Calculated properties

| Crystal | Space group | System | Method | Remark | Result |
|---|---|---|---|---|---|
| monoclinic hafnium oxide | P21/c, monoclinic | Sr replacing Hf adjacent to the O vacancy (Sr_Hf–V_O), 3-fold Hf-coordinated O site, mean distance 2.08 Å, total magnetic moment 0 μB for q = +2 and 1 μB for q = +1, metastable configuration for q = +1 | DD-r2SCAN | one charge is never the lowest (negative U); such barriers missed their lab check, and real ones can be far lower | Marcus capture barrier (electron capture at charge +2) 0.17 eV |
| wz-ZnO with a cation-site Co concentration of 16.7% | - | σ = 0, Zn40Co8O48 SQS (one configuration), homogeneous P reversal, wurtzite → h-BN-like → inverted wurtzite | r2SCAN+rVV10 | an electronic state is unsure | volume per cation site (at the transition state) 22.38 Å³; c/a ratio (at the transition state) 1.297 |
| Hf0.5Zr0.5O2 with the monoclinic P21/c structure, Ag acceptors on 6.25% of the cation sublattice, O-site vacancies (4.69%) providing charge compensation | - | σ = 0, single SQS configuration, Hf15Zr15Ag2O61 | r2SCAN | not checked against measurements | energy relative to the polar Pca21 phase -44.7 meV per formula unit |
| H interstitial near the amorphous La2O3/amorphous HfO2 interface | - | on the a-La2O3 side, 1.2 Å from interface 1, bonds: 1 O at charge +1, 3 La at charge -1 | HSE06 | one site in one model; a metastable level; includes a wider rearrangement of the stack; the H stays a proton, with its electrons on the stack's own atoms; not converged with the cell's size; this method missed its lab check; includes rebonding | vertical level above valence band of amorphous La2O3 (charge 0 to +1) 2.65 eV; relaxation energy after the vertical transition (charge 0 to +1) 1.46 eV; mass-weighted displacement ΔQ between the charge states (+1/0) 25.4 amu^½ Å |
| one S atom on free-standing monolayer 1H-WSe2 with a double Se vacancy spanning both faces at minimum separation | - | permeation TS | HSE06-D3(BJ) on r2SCAN+rVV10 geometries | bonds of the sheet break open | net spin moment 2 μB; theoretical gap between the filled and empty levels at Γ (in a periodic sheet of 79 atoms) 1.49 eV |
| homogeneous gas-phase protolytic reaction between Ta(NH2)3I2 and NH3 producing Ta(NH2)4I and HI | - | - | ωB97M-V//ωB97X-D3(BJ) | this method missed its lab check on activation energies; the saddle lies below the separated products | activation enthalpy at 298 K (from separated reactants, singlet path) 28.6 kJ/mol |
| Zn_Hf point defect close to the interface of amorphous HfO2 on amorphous InGaZn4O7 | - | at a depth of 1.9 Å in amorphous HfO2 from interface 2, 8-fold coordinated by O | TASK | one site in one model; shallow levels aren't counted; includes a wider rearrangement of the stack | stable charge with the Fermi level at the VBM of amorphous InGaZn4O7 0.00 e; stable charge with the Fermi level at the CBM of amorphous InGaZn4O7 -2 e |
| Al diffusion along the Σ13 (510)[001] symmetric tilt grain boundary in fcc Cu | - | - | RPBE | the same calculation in r2SCAN missed its lab check | activation energy including any defect formation (along [001]) 0.54 eV; activation energy including any defect formation (along [1-50]) 1.52 eV |